[DFT-r2SCAN] PdTa (P4/nmm, #129), (001) biaxial strain, ε_∥ = +3%, ε_⊥ = 0: density of states within about 0.2 eV of the Fermi level = 0.529 states/eV per atom, mean Fermi velocity = 4.583 10⁵ m/s, energy relative to the unstrained cell = 42.67 meV/atom, mean in-plane stress, positive in tension = 12.91 GPa